crystal	symmetry	functional	theoretical smallest same-k valence-to-conduction gap with SOC [eV]
Tl2InSnBr5 (thallium indium tin bromide)	Cmc21	r2SCAN+rVV10	1.87
KZnNpO5	C2/c	r2SCAN	0.80
ClI2K7O2	I4/mmm	r2SCAN+rVV10	1.58
Br2CdS2Sn2	C2/m	r2SCAN+rVV10	2.13